Formula & Case & Theory & Remark & Result \\
\hline
Si(100)-(2×1):H with one H per dimer atom & reaction PH3 → PH2* + H* (opening one of the surface's Si-Si bonds), 1.18 nm² supercell & rev-vdW-DF2//r²SCAN+rVV10 & r2SCAN+rVV10 missed its lab check on barriers & activation energy E$_a$ referenced to the adsorbed state 1.45 eV; E$_{TS}$ − E(separated reactants) 1.24 eV \\
α-cristobalite SiO$_2$(101) at a hydroxyl coverage of 4.9 nm⁻² (one OH per silanol Si) & reaction O-Si(OEt)3* + H → O-Si(OEt)2(OCHMe)* + H2 (hydrogen abstraction by a radical; following O-H* + Si(OEt)4 → O-Si(OEt)3* + EtOH; the grafted Si is bonded to one O of the surface), 1.63 nm² supercell & HSE06-D3(BJ)//r²SCAN+rVV10 & not checked against measurements & forward barrier from the adsorbed state 0.19 eV; relative energy of the TS (separated reactants = 0) 0.22 eV; reverse activation energy relative to the adsorbed products 0.46 eV; effective barrier with desorption included (largest climb from any state to a later one along the reaction path) 0.22 eV \\